isotropic Eliashberg theory in r2SCAN run on Sc2Rh3In in P-3m1 finished: isotropic Migdal–Eliashberg critical temperature = 0.0 K
isotropic Eliashberg theory in r2SCAN run on RhSi in Pnma finished: isotropic Migdal–Eliashberg critical temperature = 0.0 K